Computed values

formula  space group  case  method  remark  CBM effective mass [m_e]
Zn6Hg2S6TeSe  Imm2  -0.8% biaxial strain in the (001) plane  HSE06  -  0.15
Sc₃AsS₃  Cm  -  v2-sregTM  doubtful  3.09